Simulation summary

At the r2SCAN+rVV10 level, melt-quenched amorphous Ti-La-O (cation ratio Ti:La = 52:48) (remark: a learned potential made the glass) shows a high-frequency dielectric constant ε∞ of 4.64 and a relative permittivity εr (static) of 27.3.
According to r2SCAN+rVV10, melt-quenched amorphous Ta-Hf-Zr-O (cation ratio Ta:Hf:Zr = 72:15:13) (remark: a learned potential made the glass) has a high-frequency dielectric constant ε∞ of 4.41 and a relative permittivity εr (static) of 20.9.
At the r2SCAN+rVV10 level, melt-quenched amorphous Hf-La-Si-Al-O (cation ratio Hf:La:Si:Al = 32:30:22:16) (remark: a learned potential made the glass) shows a high-frequency dielectric constant ε∞ of 3.60 and a relative permittivity εr (static) of 15.0.
At the r2SCAN+rVV10 level, melt-quenched amorphous germanium-arsenic-tellurium (15 at.% Ge, 16 at.% As and 69 at.% Te) (remark: a learned potential made the glass) shows a high-frequency dielectric constant ε∞ of 16.0 and a relative permittivity εr (static) of 25.1.
At the r2SCAN+rVV10 level, melt-quenched amorphous arsenic-selenium (48 at.% As and 52 at.% Se) (remark: a learned potential made the glass) shows a high-frequency dielectric constant ε∞ of 9.04 and a relative permittivity εr (static) of 12.4.
At the r2SCAN+rVV10 level, amorphous Al64Sr27Si9 oxide (remark: a learned potential made the glass) shows a high-frequency dielectric constant ε∞ of 2.73 and a relative permittivity εr (static) of 9.01.
According to r2SCAN+rVV10, melt-quenched amorphous Si34Zr1.8O49.4N14.8 (remark: a learned potential made the glass) has a high-frequency dielectric constant ε∞ of 2.71 and a relative permittivity εr (static) of 5.58.
At the r2SCAN+rVV10 level, melt-quenched amorphous Mg-Al-Si-O (cation ratio Mg:Al:Si = 38:31:31) (remark: a learned potential made the glass) shows a high-frequency dielectric constant ε∞ of 2.59 and a relative permittivity εr (static) of 7.63.
According to r2SCAN+rVV10, melt-quenched amorphous In-Ge-Mg-O (cation ratio In:Ge:Mg = 58:23:19) (remark: a learned potential made the glass) has a high-frequency dielectric constant ε∞ of 3.90 and a relative permittivity εr (static) of 14.2.
According to r2SCAN+rVV10, melt-quenched amorphous Si23.1La14.8O49.7N12.4 (remark: a learned potential made the glass) has a high-frequency dielectric constant ε∞ of 3.44 and a relative permittivity εr (static) of 15.1.
At the r2SCAN+rVV10 level, melt-quenched amorphous Bi-Zr-Ta-O (cation ratio Bi:Zr:Ta = 55:23:22) (remark: a learned potential made the glass) shows a high-frequency dielectric constant ε∞ of 4.89 and a relative permittivity εr (static) of 27.9.
At the r2SCAN+rVV10 level, melt-quenched amorphous Al31.8La6.7Ba6.3O37.5N17.7 (remark: a learned potential made the glass) shows a high-frequency dielectric constant ε∞ of 3.63 and a relative permittivity εr (static) of 12.6.
According to r2SCAN+rVV10, melt-quenched amorphous Sn-In-Al-Zn-O (cation ratio Sn:In:Al:Zn = 46:27:16:11) (remark: a learned potential made the glass) has a high-frequency dielectric constant ε∞ of 4.14 and a relative permittivity εr (static) of 15.2.
According to r2SCAN+rVV10, melt-quenched amorphous Zr-Ta-O (cation ratio Zr:Ta = 53:47) (remark: a learned potential made the glass) has a high-frequency dielectric constant ε∞ of 4.56 and a relative permittivity εr (static) of 25.4.
According to r2SCAN+rVV10, melt-quenched amorphous Si38.7O29.4N31.9 (remark: a learned potential made the glass) has a high-frequency dielectric constant ε∞ of 3.15 and a relative permittivity εr (static) of 6.29.
At the r2SCAN+rVV10 level, melt-quenched amorphous B7N3 (ρ = 3.190 g/cm³) (remark: a learned potential made the glass; the glass is under strong stress) shows a high-frequency dielectric constant ε∞ of 10.3 and a relative permittivity εr (static) of 14.7.
According to r2SCAN+rVV10, melt-quenched amorphous (Si0.61Zr0.39)O2 (remark: a learned potential made the glass) has a high-frequency dielectric constant ε∞ of 2.94 and a relative permittivity εr (static) of 8.53.
At the r2SCAN+rVV10 level, melt-quenched amorphous Hf-Lu-O (cation ratio Hf:Lu = 64:36) (remark: a learned potential made the glass) shows a high-frequency dielectric constant ε∞ of 4.21 and a relative permittivity εr (static) of 19.4.
According to r2SCAN+rVV10, melt-quenched amorphous Zn-Ge-W-O (cation ratio Zn:Ge:W = 52:28:20) (remark: a learned potential made the glass) has a high-frequency dielectric constant ε∞ of 3.59 and a relative permittivity εr (static) of 11.6.
At the r2SCAN+rVV10 level, amorphous Ge15P12Se73 (remark: a learned potential made the glass) shows a high-frequency dielectric constant ε∞ of 7.09 and a relative permittivity εr (static) of 10.1.
According to r2SCAN+rVV10, amorphous Al79P21 oxide (remark: a learned potential made the glass) has a high-frequency dielectric constant ε∞ of 2.55 and a relative permittivity εr (static) of 6.86.
According to r2SCAN+rVV10, amorphous Al59Hf26Si15 oxynitride with 32% N (remark: a learned potential made the glass) has a high-frequency dielectric constant ε∞ of 3.81 and a relative permittivity εr (static) of 11.9.
At the r2SCAN+rVV10 level, amorphous Si70Y30 oxide (remark: a learned potential made the glass) shows a high-frequency dielectric constant ε∞ of 2.73 and a relative permittivity εr (static) of 8.03.
According to r2SCAN+rVV10, melt-quenched amorphous Si13.4Hf13La11.9O43.8N17.9 (remark: a learned potential made the glass) has a high-frequency dielectric constant ε∞ of 4.28 and a relative permittivity εr (static) of 19.4.